Simulation summary

| formula | symmetry | system | theory | remark | zero phonon line (electron capture at charge +2) [eV] | relaxation energy (electron capture at charge +2) [eV] | mean phonon energy (electron capture at charge +2) [meV] | lower bound on the Huang Rhys factor (electron capture at charge +2) | classical barrier to nonradiative capture (electron capture at charge +2) [eV] | emission peak if radiative (electron capture at charge +2) [eV] |
|---|---|---|---|---|---|---|---|---|---|---|
| Zn₃MgSe₄ | No. 215 | germanium-for-zinc substitution, ordered alloy | DD-RSH-CAM | a charge may not be stable | 1.71 | 0.69 | 26 | 26.7 | 0.37 | 1.02 |